Computed values

compound & space group & theory & result \\
\hline
Ca$_{3}$Mn$_{2}$O$_{7}$ & Cmcm & r2SCAN+U & mean Ca Bader volume 11.4 Å^3; mean Mn Bader volume 6.4 Å^3; mean O Bader volume 12.3 Å^3 \\
LiAgGeF6 & P-31c & DFT-r2SCAN & mean Li Bader volume 2.9 Å^3; mean Ag Bader volume 20.4 Å^3; mean Ge Bader volume 5.5 Å^3; mean F Bader volume 14.5 Å^3 \\
YCo$_{2}$Al$_{3}$ & P6/mmm & DFT-r2SCAN & mean Y Bader volume 15.2 Å^3; mean Co Bader volume 23.4 Å^3; mean Al Bader volume 10.7 Å^3 \\
Na2ZnRh2O6 & C2/m & DFT-r2SCAN & mean Na Bader volume 8.1 Å^3; mean Zn Bader volume 8.9 Å^3; mean Rh Bader volume 11.4 Å^3; mean O Bader volume 13.5 Å^3 \\
Mg$_{3}$PtIn$_{3}$Ge$_{2}$ & P$\bar{6}$2m & DFT-r2SCAN & mean Mg Bader volume 7.1 Å^3; mean Pt Bader volume 29.8 Å^3; mean In Bader volume 22.4 Å^3; mean Ge Bader volume 33.4 Å^3 \\
Pd$_{2}$BiTe & Pbcm & DFT-r2SCAN & mean Pd Bader volume 18.8 Å^3; mean Bi Bader volume 25.3 Å^3; mean Te Bader volume 25.9 Å^3 \\
PdPtZn & Cm & DFT-r2SCAN & mean Pd Bader volume 15.2 Å^3; mean Pt Bader volume 17.6 Å^3; mean Zn Bader volume 10.4 Å^3 \\
Ti2N2S & P63/mmc & DFT-r2SCAN & mean Ti Bader volume 7.9 Å^3; mean N Bader volume 11.8 Å^3; mean S Bader volume 20.8 Å^3 \\
Ta3GaSi & Cmmm & DFT-r2SCAN & mean Ta Bader volume 15.9 Å^3; mean Ga Bader volume 16.1 Å^3; mean Si Bader volume 16.1 Å^3 \\
LaCu2GeP & P4/nmm & DFT-r2SCAN & mean La Bader volume 20.6 Å^3; mean Cu Bader volume 13.3 Å^3; mean Ge Bader volume 18.7 Å^3; mean P Bader volume 20.1 Å^3 \\
Mg3FePt4 & P4/mmm & DFT-r2SCAN & mean Mg Bader volume 5.2 Å^3; mean Fe Bader volume 9.7 Å^3; mean Pt Bader volume 24.0 Å^3 \\
CaLaIr$_{2}$Zn & Imm2 & DFT-r2SCAN & mean Ca Bader volume 13.3 Å^3; mean La Bader volume 21.7 Å^3; mean Ir Bader volume 26.8 Å^3; mean Zn Bader volume 16.8 Å^3 \\
Y$_{3}$Ti$_{3}$O$_{8}$Se$_{2}$ & P2$_{1}$/m & r2SCAN+U & mean Y Bader volume 13.2 Å^3; mean Ti Bader volume 7.5 Å^3; mean O Bader volume 13.1 Å^3; mean Se Bader volume 31.5 Å^3 \\
Cs$_{2}$ZrO$_{3}$ & Cmcm & DFT-r2SCAN & mean Cs Bader volume 33.0 Å^3; mean Zr Bader volume 11.6 Å^3; mean O Bader volume 17.7 Å^3 \\
IrAgZn2 & Fm-3m & DFT-r2SCAN & mean Ir Bader volume 20.1 Å^3; mean Ag Bader volume 15.4 Å^3; mean Zn Bader volume 10.9 Å^3 \\
Ca$_{2}$Ag$_{5}$Ga$_{2}$ & P4/mmm & DFT-r2SCAN & mean Ca Bader volume 14.0 Å^3; mean Ag Bader volume 23.1 Å^3; mean Ga Bader volume 20.4 Å^3 \\
Ag5Ga4 & I4/mmm & DFT-r2SCAN & mean Ag Bader volume 17.7 Å^3; mean Ga Bader volume 16.9 Å^3 \\
Sr$_{3}$Rh$_{4}$Cu$_{2}$ & C2/m & DFT-r2SCAN & mean Sr Bader volume 19.8 Å^3; mean Rh Bader volume 24.4 Å^3; mean Cu Bader volume 18.7 Å^3 \\
HfO$_{2}$ & Pbca & DFT-r2SCAN & mean Hf Bader volume 9.8 Å^3; mean O Bader volume 12.4 Å^3 \\
Ba$_{3}$CuFe$_{2}$O$_{9}$ & C2/m & r2SCAN+U & mean Ba Bader volume 20.2 Å^3; mean Cu Bader volume 8.6 Å^3; mean Fe Bader volume 6.9 Å^3; mean O Bader volume 11.8 Å^3 \\
Sc$_{3}$TiNi$_{8}$ & R3m & DFT-r2SCAN & mean Sc Bader volume 10.5 Å^3; mean Ti Bader volume 11.0 Å^3; mean Ni Bader volume 14.3 Å^3 \\
AgAu$_{4}$Zn$_{2}$Si & R$\bar{3}$m & DFT-r2SCAN & mean Ag Bader volume 16.4 Å^3; mean Au Bader volume 20.6 Å^3; mean Zn Bader volume 12.3 Å^3; mean Si Bader volume 11.6 Å^3 \\
Co$_{2}$BeGe & Fm$\bar{3}$m & DFT-r2SCAN & mean Co Bader volume 12.9 Å^3; mean Be Bader volume 2.2 Å^3; mean Ge Bader volume 12.5 Å^3 \\
CuCd$_{2}$GaS$_{4}$ & Cm & DFT-r2SCAN & mean Cu Bader volume 14.9 Å^3; mean Cd Bader volume 19.7 Å^3; mean Ga Bader volume 13.6 Å^3; mean S Bader volume 26.8 Å^3 \\